Calculated properties

DFT (r2SCAN) run on CaNiGa4 (Cmcm, no. 63) finished: interband part of Im ε(ω) at a photon energy of 0.5 eV = 84, interband part of Im ε(ω) at a photon energy of 0.75 eV = 56, interband part of Im ε(ω) at a photon energy of 1 eV = 39, interband part of Im ε(ω) at a photon energy of 1.25 eV = 36, interband part of Im ε(ω) at a photon energy of 1.5 eV = 31, interband part of Im ε(ω) at a photon energy of 2 eV = 25
DFT (r2SCAN) run on Rh3Zn2Si (Cmmm, no. 65) finished: interband part of Im ε(ω) at a photon energy of 3 eV = 13, interband part of Im ε(ω) at a photon energy of 5 eV = 5.1
DFT (r2SCAN) run on Ti3Fe2Cu (P4/mmm, no. 123) finished: interband part of Im ε(ω) at a photon energy of 0.5 eV = 34, interband part of Im ε(ω) at a photon energy of 0.75 eV = 33, interband part of Im ε(ω) at a photon energy of 1 eV = 25, interband part of Im ε(ω) at a photon energy of 1.25 eV = 20, interband part of Im ε(ω) at a photon energy of 1.5 eV = 21, interband part of Im ε(ω) at a photon energy of 2 eV = 19
DFT (r2SCAN) run on Sc3Rh2PdSn3 (P-62m, no. 189) finished: interband part of Im ε(ω) at a photon energy of 3 eV = 18, interband part of Im ε(ω) at a photon energy of 5 eV = 9.7
DFT (r2SCAN) run on Co2RhTe6 (C2/m, no. 12) finished: interband part of Im ε(ω) at a photon energy of 0.5 eV = 22, interband part of Im ε(ω) at a photon energy of 0.75 eV = 23, interband part of Im ε(ω) at a photon energy of 1 eV = 23, interband part of Im ε(ω) at a photon energy of 1.25 eV = 20, interband part of Im ε(ω) at a photon energy of 1.5 eV = 25, interband part of Im ε(ω) at a photon energy of 2 eV = 26
r2SCAN+rVV10 run on Ba4IrBr4 (C2/m, no. 12) finished: interband part of Im ε(ω) at a photon energy of 3 eV = 5.6, interband part of Im ε(ω) at a photon energy of 5 eV = 3.0
r2SCAN+rVV10 run on Ba2AgS2I2 (I4/mmm, no. 139) finished: interband part of Im ε(ω) at a photon energy of 0.5 eV = 0.00, interband part of Im ε(ω) at a photon energy of 0.75 eV = 0.03, interband part of Im ε(ω) at a photon energy of 1 eV = 0.87, interband part of Im ε(ω) at a photon energy of 1.25 eV = 1.8, interband part of Im ε(ω) at a photon energy of 1.5 eV = 2.7, interband part of Im ε(ω) at a photon energy of 2 eV = 2.0
DFT (r2SCAN) run on Sc2IrPtIn4 (Amm2, no. 38) finished: interband part of Im ε(ω) at a photon energy of 0.5 eV = 42, interband part of Im ε(ω) at a photon energy of 0.75 eV = 30, interband part of Im ε(ω) at a photon energy of 1 eV = 25, interband part of Im ε(ω) at a photon energy of 1.25 eV = 21, interband part of Im ε(ω) at a photon energy of 1.5 eV = 24, interband part of Im ε(ω) at a photon energy of 2 eV = 24